crystal & space group & functional & result \\
\hline
rhombohedral Pd$_{3}$Ba$_{8}$As & R$\bar{3}$m, rhombohedral & r2SCAN+rVV10 & average Bader volume of Ba 47.6 Å3; average Bader volume of Pd 44.7 Å3; average Bader volume of As 46.4 Å3 \\
tetragonal PuCa$_{4}$Te$_{5}$ & I4/mmm, tetragonal & r2SCAN+rVV10 & average Bader volume of Ca 14.7 Å3; average Bader volume of Pu 24.5 Å3; average Bader volume of Te 47.2 Å3 \\
orthorhombic TiSe$_{5}$ & Cmcm, orthorhombic & r2SCAN+rVV10 & average Bader volume of Ti 9.4 Å3; average Bader volume of Se 27.1 Å3 \\
tetragonal AlPd$_{3}$ & I4/mcm, tetragonal & DFT (r2SCAN) & average Bader volume of Pd 17.3 Å3; average Bader volume of Al 6.2 Å3 \\
tetragonal GaRb$_{4}$Br$_{5}$ & I4, tetragonal & r2SCAN+rVV10 & average Bader volume of Rb 29.3 Å3; average Bader volume of Ga 28.9 Å3; average Bader volume of Br 46.1 Å3 \\
Cu4Au3 & Immm & DFT (r2SCAN) & average Bader volume of Cu 11.2 Å3; average Bader volume of Au 18.0 Å3 \\
tetragonal Zn$_{2}$YBa & P4/mmm, tetragonal & DFT (r2SCAN) & average Bader volume of Ba 30.0 Å3; average Bader volume of Y 18.2 Å3; average Bader volume of Zn 30.7 Å3 \\
trigonal RuRhCaO$_{6}$ & P$\bar{3}$1c, trigonal & DFT (r2SCAN) & average Bader volume of Ca 12.5 Å3; average Bader volume of Rh 10.5 Å3; average Bader volume of Ru 9.6 Å3; average Bader volume of O 13.5 Å3 \\
orthorhombic RuNbB & Pmma, orthorhombic & DFT (r2SCAN) & average Bader volume of Nb 11.9 Å3; average Bader volume of Ru 15.5 Å3; average Bader volume of B 9.1 Å3 \\
cubic InAgPdCa & F$\bar{4}$3m, cubic & DFT (r2SCAN) & average Bader volume of Ca 12.6 Å3; average Bader volume of Pd 23.9 Å3; average Bader volume of Ag 22.4 Å3; average Bader volume of In 21.8 Å3 \\
hexagonal GaMnGd$_{3}$S$_{7}$ & P6$_{3}$, hexagonal & DFT (r2SCAN) & average Bader volume of Gd 16.7 Å3; average Bader volume of Mn 10.7 Å3; average Bader volume of Ga 11.5 Å3; average Bader volume of S 26.0 Å3 \\
rhombohedral Cu$_{2}$Ni$_{7}$Sc$_{3}$ & R$\bar{3}$m, rhombohedral & DFT (r2SCAN) & average Bader volume of Sc 10.8 Å3; average Bader volume of Ni 14.1 Å3; average Bader volume of Cu 13.2 Å3 \\
rhombohedral YbBr$_{3}$ & R$\bar{3}$, rhombohedral & r2SCAN+rVV10 & average Bader volume of Yb 14.6 Å3; average Bader volume of Br 38.4 Å3 \\
orthorhombic PtRh$_{2}$Ge & Cmcm, orthorhombic & DFT (r2SCAN) & average Bader volume of Rh 14.7 Å3; average Bader volume of Pt 17.0 Å3; average Bader volume of Ge 11.1 Å3 \\
MnCoPt2 & P4/mmm & DFT (r2SCAN) & average Bader volume of Mn 9.7 Å3; average Bader volume of Co 10.6 Å3; average Bader volume of Pt 18.1 Å3 \\
orthorhombic Li$_{2}$PoO$_{3}$ & Cmme, orthorhombic & r2SCAN+rVV10 & average Bader volume of Li 3.0 Å3; average Bader volume of Po 23.2 Å3; average Bader volume of O 17.4 Å3 \\